Calculated properties

Formula; Symmetry; Method; Remark; Mixing energy relative to NbS2 and WS2 in the R-3m structure [meV atom⁻¹]
NbW3S8; No. 166; rev-vdW-DF2; doubtful: the cell and its end members may not have kept one structure; -7.705
NbWS4; No. 10; PET-OMat-S (machine-learned potential); doubtful: it includes the strain energy of another functional's geometry; -1.515